r²SCAN predicts that W4Fe (I4/m) has a net magnetic moment of 0.5 μB/atom.